DFT results

At the CCSD(T)//ωB97X-D3(BJ) level, the gas-phase EI fragmentation SOBr₂ + e⁻ → [SBr₂]⁺ + O + 2e⁻ (remark: not checked against measurements) shows a thermodynamic threshold (T = 0 K) of 13.34 eV.

At the r2SCAN-D4//ωB97X-D3(BJ) level, electron-attachment-induced OH loss from gas-phase MgCl(OH) giving MgCl⁻ (remark: not checked against measurements) shows a thermodynamic threshold (T = 0 K) of 3.06 eV.

At the B2GP-PLYP-D3(BJ)//ωB97X-D3(BJ) level, the gas-phase dissociative electron attachment e⁻ + Ga(NEtMe)3 → Ga(NEtMe)2⁻ + NEtMe (remark: not checked against measurements) shows a thermodynamic threshold (T = 0 K) of 1.59 eV.

According to r2SCAN-D4//ωB97X-D3(BJ), the gas-phase dissociative ionization e⁻ + Ta(NtBu)(NEt2) → Ta(NtBu) + NEt2⁺ (rearranged) + 2 e⁻ (remark: not checked against measurements) has a thermodynamic threshold (T = 0 K) of 9.01 eV.

According to r2SCAN-D4//ωB97X-D3(BJ), electron-impact ion-pair formation from gas-phase TaHCl₂ giving TaCl₂⁺ and H⁻ (remark: not checked against measurements) has a thermodynamic threshold (T = 0 K) of 10.06 eV.

At the ωB97M-V//ωB97X-D3(BJ) level, the gas-phase dissociative electron attachment e⁻ + AlH2(SiMe3) → AlH2 + SiMe3⁻ (remark: not checked against measurements) shows a thermodynamic threshold (T = 0 K) of 2.06 eV.

At the r2SCAN-D4//ωB97X-D3(BJ) level, the gas-phase dissociative electron attachment e⁻ + Hf(NH2)2(NMe2) → Hf(NH2)(NMe2)⁻ + NH2 (remark: not checked against measurements) shows a thermodynamic threshold (T = 0 K) of 4.23 eV.

At the CCSD(T)//ωB97X-D3(BJ) level, the gas-phase dissociative electron attachment e⁻ + SiH3CH2SiH2Me → CH3SiH2CH2SiH2⁻ + H (parent molecule: 1,3-disilabutane) (remark: not checked against measurements) shows a thermodynamic threshold (T = 0 K) of 2.48 eV.

According to B2GP-PLYP-D3(BJ)//ωB97X-D3(BJ), the gas-phase ion-pair formation e⁻ + IrCp2 → IrCp⁺ + Cp⁻ + e⁻ (remark: not checked against measurements) has a thermodynamic threshold (T = 0 K) of 9.40 eV.

According to ωB97M-V//ωB97X-D3(BJ), the gas-phase dissociative electron attachment e⁻ + La(iPrCp) → La + iPrCp⁻ (remark: not checked against measurements; a ground state's spin is unsure; spin-contaminated; an atom's spin-orbit lowering may be too small) has a thermodynamic threshold (T = 0 K) of 2.32 eV.

At the PBE0-D3(BJ)//ωB97X-D3(BJ) level, the gas-phase dissociative ionization e⁻ + Si(OMe)3(OCH2CF3) → Si(OMe)3⁺ + OCH2CF3 + 2 e⁻ (remark: not checked against measurements) shows a thermodynamic threshold (T = 0 K) of 11.29 eV.

At the CCSD(T)//ωB97X-D3(BJ) level, the gas-phase dissociative ionization e⁻ + Te(OMe) → Te⁺ + OCH3 + 2 e⁻ (remark: not checked against measurements) shows a thermodynamic threshold (T = 0 K) of 11.00 eV.